Calculations on ordered PbS0.5Se0.5 in Amm2 with rVV10 (remark: doubtful) yield an average electron effective mass of 0.18 m_e.

Calculations on SnGeSi4N8 in Pm (+3% uniaxial strain along [001]) with DFT-PBEsol yield an energy difference ΔE with respect to the unstrained lattice of 6.314 meV per atom and a uniaxial tensile stress (negative in compression) of 6.199 GPa.

Calculations on TiNbCN in Cm (-0.75% biaxial strain in the (001) plane) with DFT-r2SCAN yield a density of electronic states g(E) within roughly 0.4 eV on either side of the Fermi level of 0.325 states/eV per atom, an energy difference ΔE with respect to the unstrained lattice of 2.286 meV per atom and an average in-plane stress (tensile positive) of -4.487 GPa.

With MS2, we obtain for HfTaO4 in P4/mmm a density of electronic states g(E) within roughly 0.2 eV on either side of the Fermi level of 0.730 states/eV per atom.

Calculations on RuNiCoAl2 in I4mm with DFT-PBE yield an enthalpy of formation of -0.25 eV/atom.

Calculations on W3Al in Pm-3n with DFT-PBEsol yield an aggregate compressional wave velocity V_P of 5.450 km/s, a shear sound speed (polycrystalline) of 3.093 km/s and a Θ_D (elastic) of 413.3 K.

Calculations on ordered ZnS0.5Te0.5 in R3m with AM05 yield a V/N of 23.6 A^3/atom.

Calculations on ordered HgS0.5Se0.5 in Pmm2 (on the lattice of Pb2SSe) with DFT-PBEsol yield an average electron speed at the Fermi level of 2.990 10⁵ m/s.